With r2SCAN, we obtain for a Zn atom (bonded to 3 O and 1 H; to 3 O without the defect; 1.74 Å from the defect) at interstitial H (charge -1; as H on metal; nearest metals Ga at 1.6 Å, Zn at 1.7 Å, Zn at 2.8 Å, Ga at 3.1 Å and Zn at 3.4 Å) in a-Ga-Zn-O (cation ratio Ga:Zn = 1:2) (remark: not checked against measurements; a learned potential made the glass; usually not the lowest form at this charge; includes a lasting rearrangement of the glass; without the cell's charged background, about 0.2 eV higher per unit of positive charge; with the core hole its sign may differ) an initial-state Zn 1s binding-energy shift (relative to its element's mean in the defect-free film) of 0.08 eV and an initial-state Zn 1s binding-energy shift (relative to the same atom without the defect) of -0.43 eV.